| Compound | Symmetry | Case | Method | Remark | Enthalpy of formation [eV/atom] |
|---|---|---|---|---|---|
| Al3 B1 Ga2 P6 | #156 | - | PET-OMAD-S (machine-learned potential) | - | -0.3 |
| Ge2 N4 Sn1 | #160 | - | PET-OMAD-S (machine-learned potential) | - | 0.0 |
| Bi6 Se2 Te7 | #12 | - | rSCAN | doubtful: it includes the strain energy of another functional's geometry | -0.3 |
| Ba1 Hf2 O6 Pb1 | #38 | - | DFT (PBEsol) | - | -3.1 |
| C3 O8 Sn1 | #156 | - | revPBE+D3(BJ) | doubtful: it includes the strain energy of another functional's geometry | -0.5 |
| Nb1 O5 Ta1 | #65 | - | r2SCAN meta-GGA | doubtful: it includes the strain energy of another functional's geometry | -2.8 |
| Cd2 Se3 Sn2 Te1 | #47 | - | DFT-LDA | doubtful: it includes the strain energy of another functional's geometry | -0.3 |
| Al2 C3 Cs3 Nb1 | #189 | - | MS2 | doubtful: it includes the strain energy of another functional's geometry | 0.5 |
| Ag2 Au1 Sn1 | #225 | - | DFT (PBE) | - | 0.0 |
| Sr2TiNbO6 | Fm-3m | - | DFT (PBEsol) | - | -3.2 |
| Nb1 S1 Te1 | #187 | P-6m2 atomic arrangement with 5% mixed pairs | PET-MAD-S 1.6 (machine-learned potential) | doubtful: it includes the strain energy of another functional's geometry | -0.8 |
| Ca1 O6 Sr1 Ti2 | #99 | - | r2SCAN meta-GGA | - | -3.5 |
| Cr1 Mo2 | #164 | - | DFT (PBEsol) | - | 0.4 |
| Al10 Mo1 Nb1 | #148 | - | PET-OMAD-S (machine-learned potential) | - | -0.2 |
| C1 Ge1 Se4 | #5 | - | DFT (PBE) | - | 0.3 |
| ZrGeO4 (zirconium germanate) | #115 | - | DFT (PBEsol) | - | -2.4 |